Simulation summary

amorphous SiO2 with 4.1×10¹⁴ OH/cm², reaction O-[C3H9Si]* + MoF6 → O-MoF5* + [C3H9Si]F at a full inhibitor layer of (dimethylamino)trimethylsilane (bound by SiMe3(NMe2) + H* → SiC3H9* + C2H7N; 2.8 per nm²), less one molecule per cell,, 1.45 nm² slab cell, gas phase at 10 Pa / transition-state theory on rev-vdW-DF2//r²SCAN+rVV10 (remark: not checked against measurements; an unconfirmed saddle; one patch of a glass that a learned potential made; the separated products may be too high; the slab has a lower form; with estimated vibrations) / log10(net TOF / s⁻¹) at 250 °C, without competing reactions: -14.1 / log10(net TOF / s⁻¹) at 400 °C, without competing reactions: -11.0 / log10(net TOF / s⁻¹) at 550 °C, without competing reactions: -9.0
β-Si3N4(0001) with 6.0 OH and 6.0 NH per nm², reaction Ru(chd)(CO)3 → Ru(chd)(CO)2* + CO (Ru(chd)(CO)3 = tricarbonyl(1,3-cyclohexadiene)ruthenium), 1.50 nm² cell, gas at 10 Pa / transition-state theory on optB88-vdW//r²SCAN+rVV10 (remark: r2SCAN+rVV10 missed its lab check on sticking probabilities; the slab has a lower form) / log10(net TOF / s⁻¹) at 150 °C, without competing reactions: -9.8 / log10(net TOF / s⁻¹) at 250 °C, without competing reactions: -8.1 / log10(net TOF / s⁻¹) at 350 °C, without competing reactions: -6.9 / log10(net TOF / s⁻¹) at 450 °C, without competing reactions: -6.0